Calculations on Al$_3$Ag$_2$Sc (space group P6/mmm) with PET-OMat-S (machine-learned potential) yield a lowest optical phonon at the zone centre (negative if imaginary) of -50.51 cm⁻¹.
Calculations on PF$_3$ (space group Ama2) (at 0.5 GPa) with r2SCAN+D3(BJ) (remark: doubtful) yield a volume of 16.2 Å³ per atom.
With PET-OMAD-S (machine-learned potential), we obtain for Zn$_2$ZrAg (space group Amm2) a lowest optical phonon at the zone centre (negative if imaginary) of 59.55 cm⁻¹.
With DFT-r2SCAN, we obtain for Au5Se (space group P-62m) a density of states within about 0.2 eV of the Fermi level of 0.155 states/eV per atom, a Drude plasma energy (mean over directions) of 3.846 eV, a Drude plasma energy (in the basal plane) of 2.914 eV, a Drude plasma energy (along c) of 5.234 eV, a resistivity times mean free path, ρλ (mean over directions) of 27.84 10⁻¹⁶ Ω m² and a resistivity times mean free path, ρλ (in the basal plane) of 49.17 10⁻¹⁶ Ω m².